First-principles data

1. SnCrO$_2$ in No. 166: r2SCAN density 6.35 g/cm³, energy above competing phases 105 meV/atom, cohesive energy 4.88 eV/atom, states at Fermi level 0.09 per eV per atom
2. alpha-quartz-type boron phosphate: r²SCAN+rVV10 density 3.11 g/cm³, energy above competing phases 19 meV/atom, cohesive energy 6.01 eV/atom; vs experiment: density = 3.05 g/cm³ (high-pressure trigonal, quartz form, experimental density)
3. InPd$_3$Er$_2$ in No. 164: r2SCAN density 10.97 g/cm³, energy above competing phases 32 meV/atom, states at Fermi level 0.47 per eV per atom
4. Ga$_6$Rh$_5$ in No. 71: r2SCAN density 9.85 g/cm³, energy above competing phases 10 meV/atom, cohesive energy 4.70 eV/atom, states at Fermi level 0.30 per eV per atom
5. In17Al18SiP36 in Pm: r²SCANh density 3.65 g/cm³, energy above competing phases 33 meV/atom
6. FeSi15(CN2)8N16 in P1: r²SCAN0 density 2.34 g/cm³, energy above competing phases 145 meV/atom
7. LiMnI3 in C2/m: r²SCAN+U+rVV10 density 4.13 g/cm³, energy above competing phases 57 meV/atom
8. moissanite-6H (silicon carbide): r2SCAN density 3.22 g/cm³, energy above competing phases -300 meV/atom, cohesive energy 6.44 eV/atom; vs experiment: density = 3.21 g/cm³ (6H), cohesive energy = 6.34 eV per atom (6H)
9. Sc$_5$Te$_3$ in No. 193: r2SCAN density 5.54 g/cm³, energy above competing phases 110 meV/atom, cohesive energy 4.29 eV/atom, states at Fermi level 0.55 per eV per atom
10. hcp scandium in No. 194, no spin: r2SCAN density 3.00 g/cm³, cohesive energy 3.99 eV/atom, states at Fermi level 2.054 per eV per atom; vs experiment: Sc (P63/mmc): cohesive energy = 376 kJ/mol (sublimation enthalpy); Sc (hcp, P63/mmc): density = 2.992 g/cm³ (293 K, X-ray)
11. LiYS2 in R-3m: r²SCAN+rVV10 density 3.30 g/cm³, energy above competing phases -51 meV/atom, cohesive energy 5.17 eV/atom
12. Hf7As4 in C2/m: OFR2 density 12.41 g/cm³
13. calcium carbonate in No. 2: r2SCAN density 2.77 g/cm³, energy above competing phases 7 meV/atom, cohesive energy 6.07 eV/atom; vs experiment: CaCO3 (R-3c): cohesive energy = 2850 kJ/mol (standard enthalpy of atomization); CaCO3 (calcite, R-3c): density = 2.7 g/cm³
14. In$_3$Li$_2$SbO$_8$ in No. 166: r2SCAN density 5.61 g/cm³, energy above competing phases 45 meV/atom, cohesive energy 4.38 eV/atom
15. MgRu15C64O64 in C2/m: r²SCAN+rVV10 density 2.53 g/cm³, energy above competing phases 282 meV/atom, cohesive energy 6.08 eV/atom
16. GeNb$_2$Te$_4$ in No. 14: r²SCAN+D4 density 6.82 g/cm³, energy above competing phases -26 meV/atom
17. 3R-niobium diselenide in No. 160, no spin: r²SCAN+rVV10 density 6.23 g/cm³, cohesive energy 5.03 eV/atom, states at Fermi level 0.917 per eV per atom; vs experiment: NbSe2 (hexagonal, P63/mmc): density = 6.3 g/cm³ (298 K)
18. InSiS$_3$ in No. 162: r2SCAN density 3.46 g/cm³, energy above competing phases 12 meV/atom, cohesive energy 3.90 eV/atom
19. Li2CeCl6 in P-31m: r²SCAN+rVV10 density 2.83 g/cm³, energy above competing phases 20 meV/atom, cohesive energy 3.92 eV/atom
20. GaSiTe in R-3m: r2SCAN density 4.53 g/cm³, energy above competing phases 28 meV/atom, cohesive energy 3.53 eV/atom
21. Ni$_4$LuB in No. 191: r2SCAN density 9.85 g/cm³, energy above competing phases -21 meV/atom, cohesive energy 5.34 eV/atom, states at Fermi level 0.39 per eV per atom
22. Bi2S3 in R-3m: r²SCAN+rVV10 density 6.52 g/cm³, energy above competing phases 33 meV/atom, cohesive energy 3.26 eV/atom; vs experiment: Bi2S3 (Pnma): cohesive energy = 1393.7 kJ/mol (298 K, standard enthalpy of atomisation); Bi2S3 (bismuthinite, stibnite type, Pnma): density = 6.8081 g/cm³ (299 K, X-ray diffraction)
23. MgBiLiO$_4$ in No. 74: r2SCAN density 6.03 g/cm³, energy above competing phases 49 meV/atom, cohesive energy 4.18 eV/atom
24. Fe$_2$YB$_6$ in No. 71, no spin: r2SCAN density 5.61 g/cm³, cohesive energy 6.06 eV/atom, states at Fermi level 0.328 per eV per atom